Calculated properties

Crystal  Symmetry  System  Theory  Remark  Result
bare Cu2O(111)  -  reaction AlMe3 → AlMe2* + Me* (dissociative adsorption), simulation cell of area 1.24 nm²  r²SCAN+rVV10  the reference surface relaxed to a lower form  vacuum-referenced highest occupied level of the unreacted slab -5.06 eV; lowest unoccupied energy level of the starting slab with respect to vacuum -4.20 eV; Δμ (outward, per cell), adsorbed products minus pre-step surface 0.02 e Å
gas-phase dissociation CrCp(NH2)⁻ → Cr(NH2) + Cp⁻  -  -  ωB97M-V//ωB97X-D3(BJ)  not checked against measurements  0 K dissociation energy 1.99 eV
Si0.5Ge0.5(100)-(2×1), with one Cl on each dimer atom  -  one impact of a neutral 50 eV Ar atom, incident along the normal, aimed at a point 0.1 Å from the highest Si atom, on a line that passes 0.64 Å from Cl 1.9 Å above the top and 0.10 Å from Si at the top, slab at 0 K, depths below the host's highest atom, negative above it  r²SCAN molecular dynamics  one trajectory, not a mean  projectile kinetic energy at 0.8 fs 50.01 eV; projectile kinetic energy at 5 fs 49.93 eV; projectile kinetic energy at 9.2 fs 48.97 eV; projectile kinetic energy at 13.5 fs 42.88 eV; projectile kinetic energy at 18.5 fs 23.32 eV; projectile kinetic energy at 26 fs 13.58 eV
hydroxylated α-cristobalite SiO2(101) (single silanols, 4.9 OH/nm²)  -  band of the Al-O stretch of OH bonded to Al (one mode per cell) at the reacting site after the step Al-O-H* + HfCl4 → Al-O-HfCl3* + HCl (earlier: AlMe3 monomer binds at O-H and loses Me as CH4, then H2O replaces the grafted group's Me with OH, releasing CH4 (twice)), simulation cell of 1.6 nm²  rev-vdW-DF2  such values missed their lab check in r2SCAN+rVV10; the product may have lower forms; less sure, as it couples to atoms that were held  harmonic vibrational wavenumber ν̃ 796 1/cm
Mo  #229  ordered substitutional alloy with Fe occupying 1/16 of the Mo sites, Mo15Fe (Pm-3m), neutral cell  r2SCAN meta-GGA  good to about 1 Å³  solute-induced change in volume ΔV per atom of iron, referenced to the pure matrix -2.9 Å^3
gallium zinc oxide (amorphous, 2 Ga per 1 Zn)  -  Ga atom (bonded to 4 O; 2.43 Å from the defect) at interstitial H (charge -1; as a hydroxyl; nearest metals Zn at 2.4 Å, Ga at 2.4 Å, Ga at 2.4 Å, Zn at 2.5 Å and Ga at 2.6 Å)  HSE06 on r²SCAN geometries  such values missed their lab check; a learned potential made the glass; metals trap two of the electrons; includes a lasting rearrangement of the glass  ⁷¹Ga NMR quadrupolar coupling parameter C_Q 12.8 MHz
bare Ru(0001)  -  C atom (bonded to O and 2 C; one of 3 alike) of intact adsorbed Ru(acac)3, coverage 0.63 per nm²  PBEsol ΔSCF on r²SCAN+rVV10 geometries  its lab check passed, but had no case like this; partly dissociated, with a bond stretched by over 18%  EB(C 1s) (EF = 0, calibrated to one experimental line) 285.98 eV
FeCl2(10-14)  -  reaction FeI* + Cl* + HI(g) → FeI2* + HCl(g) at a top Fe atom (originally bonded to 5 Cl), cell area 1.50 nm²  RPBE//r²SCAN+rVV10  not checked against measurements; its electronic state is in doubt  reaction energy of ligand uptake -0.07 eV
amorphous indium gallium zinc oxide with an atomic ratio of In:Ga:Zn = 3:2:1  -  O atom (bonded to 1 In, 2 Ga and 1 Zn; 2.84 Å from the defect) at an O vacancy holding two H (charge 0; as two H on metals; the missing O was bonded to 1 In and 2 Ga; nearest metals Ga at 2.1 Å, In at 2.1 Å, Ga at 2.4 Å, Ga at 3.2 Å and In at 3.7 Å)  r2SCAN meta-GGA  not checked against measurements; a learned potential made the glass; with the core hole its sign may differ  O 1s XPS binding energy shift (initial-state approximation) referenced to the mean of all O sites in the defect-free film 0.71 eV; initial-state O 1s core-level shift (CLS) from the same atom's binding energy in the pristine structure 0.07 eV
diffusion of the pair of substitutional S and a vacancy on Si sites along the coincidence interface of tetragonal MoSi2(110) with Ti-terminated TiN(111)  -  periodic interface cell with 4:9 surface cells, 0.1° between the lattices, TiN strain 0.9% × 0.6%  RPBE  the same calculation in r2SCAN missed its lab check; an idealized interface  migration energy along [-111] 2.86 eV; in-plane diffusion barrier normal to [-111] 2.86 eV; minimum migration barrier over directions, relative to the bulk value 1.81 eV; migration barrier in the easiest direction minus the bulk's, plus the segregation energy 0.03 eV
an extra Bi atom in amorphous Ta2N  -  relaxed from the largest voids, mean over sites  r2SCAN meta-GGA  not checked against measurements; a learned potential made the glass; an estimate, as the glass settled further at some sites  incorporation energy with respect to bulk Bi 1.31 eV
the aqueous cleavage of the Si-H bond of SiH3-H by HF2⁻ with NH4⁺  -  3 further explicit waters, etchant at 1 mol/L, its parts already together, associative path  ωB97M-V/C-PCM//B3LYP-D4  this method missed its lab check  Gibbs energy change ΔG for forming the prereaction complex from the separated reactants at 25 °C 28.6 kJ/mol; first transition-state Gibbs energy referenced to infinitely separated reactants (silicon–fluorine bond formation and 2 hydrogen transfers, 25 °C) 76.2 kJ/mol; free energy of the adduct intermediate relative to the isolated reactants at 25 °C 66.9 kJ/mol; Gibbs free energy of TS2 (Si–H bond cleavage with H transfer) relative to the separated reactants at 25 °C 72.8 kJ/mol; ΔG(separated reactants → product complex) at 25 °C -57.9 kJ/mol